First-principles data

the aqueous cleavage of the Sn-O bond of Sn(OH)3-OSn(OH)3 (a cluster model of SnO2) by F⁻, 1 further explicit water, etchant at 1 mol/L, a path on which the metal first binds the new group by ωB97M-V/SMD//B3LYP-D4 (remark: this method missed its lab check; the metal has fewer neighbors than in many solids, so may react far more easily than its film; the metal may hold too few waters; with so few waters the separated reactants lie too high, so the etchant seems too reactive; ωB97M-V's barriers on metals are below measured ones; forms with a further bridge, which can be much lower, were left out) → ΔG‡ at 25 °C (maximum rise in G from the reactants or any prior minimum) 70.7 kJ/mol, log10 of the reaction rate per bond in 1/s from the Eyring equation at 25 °C with 1 M etchant 0.4
Al-doped monoclinic Hf₀.₅Zr₀.₅O₂ (P21/c) with 6.25% of cation sites doped, charge-compensating O vacancies on 1.56% of O sites and uncompensated O vacancies on a further 1.56%, fully relaxed Hf₁₅Zr₁₅Al₂O₆₂ supercell, one special quasi-random structure by HSE06 on r2SCAN+rVV10 geometries (remark: not checked against measurements) → top of the occupied states relative to that of the polar Pca2_1 phase, anion-aligned 0.49 eV, lowest unoccupied level relative to that of the polar Pca21 phase, aligned at the anions 0.32 eV
amorphous In-Ga-Zn oxide (In:Ga:Zn = 1:3:2), Ga atom (bonded to 4 O at 1.81 to 1.90 Å) (the higher in coupling of 2 such), defect-free, quenched sample 2 by LAK on r2SCAN geometries (remark: such values missed their lab check; a learned potential made the glass) → ⁷¹Ga quadrupole coupling constant (C_Q) -7.7 MHz
polar orthorhombic ZrO₂ (space group 29) with a cation-site Ti fraction of 6.25%, (111) film, -3% biaxial strain, Zr₃₀Ti₂O₆₄ SQS cell, homogeneous polarization switching via the tetragonal phase by r2SCAN+rVV10 → V‡ per cation site 33.04 Å^3, calculated band gap (at the transition state) 3.36 eV